When ZrTi7N4 (space group Amm2) (+0.8% uniaxial strain along [100]) is calculated with GFN1-xTB (tight binding), the total energy per atom referenced to zero strain is 0.648 meV/atom and the axial stress under uniaxial loading (tensile positive) is 1.618 GPa.